Calculated properties

Compound & Space group & Case & Functional & Remark & Result \\
\hline
amorphous-phase SiO2, θ(F) = 4.1 nm⁻² & - & etch step (*O)SiF3 + H(g) → *O• + SiHF3(g) (H• breaking the last Si-O back bond, from the Si side; once the site has reacted with 2 HF), at a site where one Si atom starts bonded to F at 1.56, F at 1.57, F at 1.57, O at 1.60 Å, 1.45 nm² cell & transition-state theory on ωB97M-V//r²SCAN+rVV10 with a CCSD(T) cluster correction & this method missed its lab check on barriers; one patch of a glass that a learned potential made; one site of one small amorphous model; other bonds change too; semilocal DFT tends to lower or remove radicals' barriers; the products lie above the transition state; the surface is metastable, as it has a lower form & log10 of the reaction rate per free site (s⁻¹) from the gas at 1 Torr and 25 °C -34.2; log10 of the reaction rate per free site (s⁻¹) from the gas at 1 Torr and 250 °C -17.3; log10 of the reaction rate per free site (s⁻¹) from the gas at 1 Torr and 600 °C -8.4 \\
the first transition state in the aqueous cleavage of the Si-Ge bond of SiH(GeH3)(SiH3)-GeH3 (a cluster model of SiGe) by OH⁻ & - & 3 further explicit waters, etchant at 1 mol/L, associative path; at this point: Si-O forms & ωB97M-V/SMD//B3LYP-D4 & - & WBI(Si–Ge_leaving) 0.98; intrinsic atomic orbital (IAO) charge on the Si center 0.24 e; leaving Ge atom charge (IAO) 0.23 e; Si-O WBO (bond being formed) 0.14 \\
non-crystalline In-Ga oxide of metal composition In:Ga = 2:1 & - & Ga atom (bonded to 6 O; 2.55 Å from the defect) at interstitial H (charge -1; as a hydroxyl; nearest metals Ga at 2.6 Å, In at 2.7 Å, In at 2.7 Å, In at 2.8 Å and Ga at 3.0 Å) & LAK on r²SCAN geometries & such values missed their lab check; a learned potential made the glass; it may ionize in a larger cell; metals trap two of the electrons, and in HSE06 such forms are almost never as stable as charge +1; the sign means little, as η is near 1 & C_Q (e²qQ/h) of ⁷¹Ga 20.3 MHz \\
oxygen vacancy near the a-SiO2/β-Ga2O3(-201) interface & - & 5.1 Å into the amorphous SiO2 from interface 1, total charge 0, reaction: Si-Si + H2O → Si-OH + H-Si & r²SCAN+rVV10 + transition-state theory with a kT/h prefactor & one path at one site in one model; an end point may not be fully relaxed; the path dips below its end; not checked against measurements & log10 of the reverse-reaction rate per second with zero-point vibrational energy correction, 125 °C -19.4; log10 of the reverse-reaction rate per second with zero-point vibrational energy correction, 400 °C -6.0 \\
Mo(110), with half a layer of O in threefold hollows (2×1) & - & C atom (in C9H24N3Zr; bonded to 2 H, N, C and Zr) of reacted Zr(NEtMe)4 (split into C9H24N3Zr (on Mo and O) and C3H8N (on Mo)), coverage 0.55 per nm² & PBEsol ΔSCF on r²SCAN+rVV10 geometries & not checked against measurements; other products may be lower & core-level C 1s binding-energy shift (relative to C bonded to 2 H, N and C in gaseous Zr(NEtMe)4, after adding the adsorbate-free surface's work function) 0.29 eV \\
the gas-phase oxidative addition Pt(CH3)2(cod) + H2S → PtH(CH3)2(cod)(SH) & - & cod: 1,5-cyclooctadiene & transition-state theory with Eckart tunneling on ωB97M-V//ωB97X-D3(BJ) & this method missed its lab check on rates; part of the path wasn't followed, so the barrier may be higher; may be far slower at low pressure & log₁₀ reaction probability per collision (100 °C, high-pressure limit) -17.8; log₁₀ reaction probability per collision (200 °C, high-pressure limit) -15.0; log₁₀ reaction probability per collision (300 °C, high-pressure limit) -13.1; log₁₀ reaction probability per collision (400 °C, high-pressure limit) -11.8 \\
a-Ga2O3 & - & Ga atom (bonded to 4 O at 1.82 to 1.88 Å) (the lower in coupling of 2 such), defect-free, quenched sample 6 & LAK on r²SCAN geometries & such values missed their lab check; a learned potential made the glass; the sign means little, as η is near 1 & C_Q (e²qQ/h) of ⁷¹Ga -11.4 MHz \\
zinc blende CdTe & F-43m, no. 216 & Re substituting for Cd, net spin 0 μB at charge +1 and 1 μB at charge 0, in a metastable form at charge 0 & hybrid DFT (HSE06) & a lower electronic state was found; such values missed their lab check & ΔE_rel at q = +1, initial geometry q = 0 0.24 eV; HR factor, q = +1, starting at the q = 0 geometry 25; effective vibrational quantum ħΩ at charge +1 along the generalized coordinate Q between charge states +1 and 0 9 meV; ΔE_rel at q = 0, initial geometry q = +1 0.23 eV; HR factor, q = 0, starting at the q = +1 geometry 24; effective vibrational quantum ħΩ at charge 0 along the generalized coordinate Q between charge states +1 and 0 9 meV \\
single Ir impurity in OSG (SiCOH) with a CH3/Si ratio of 1 & - & charge +2, Fermi level at mid-gap, mean over cells' lowest sites & DFT (r2SCAN) & not checked against measurements; the glass is a bond-switching model & solution energy referenced to bulk Ir 8.18 eV; E_sol (ref. free Ir atom) 1.07 eV \\
sapphire (Al2O3) & - & H interstitial paired with Zn substituting for Al, charge +2, spin 1, about C1 symmetry & r²SCAN on HSE06 geometries & - & sum of Al atomic spin populations -0.04 electrons; sum of H atomic spin populations 0.00 electrons; sum of O atomic spin populations 2.04 electrons; sum of Zn atomic spin populations 0.00 electrons \\
HCO on C2H5-precovered Ru(0001) (4.9 C2H5/nm²) & - & 1.02 nm² cell & r²SCAN+rVV10//rev-vdW-DF2 & the same calculation in rev-vdW-DF2 missed its lab check on clean surfaces; the layer has a lower arrangement that the search missed; the search may have missed a lower arrangement of the layer & formation energy (gas-phase references: CH4, H2O, H2) 1.29 eV \\
intermediate in the gas-phase ligand-exchange reaction Ta(CH3O)5 + Al(CH3)3 → Ta(CH3O)4(CH3) + Al(CH3O)(CH3)2 & - & singlet, with both the old and the new bonds & ωB97X-D3(BJ) & - & r_Al–O (bond formed during the reaction) 1.83 Å; Mayer bond order of the Al–O bond formed in the reaction 0.61 \\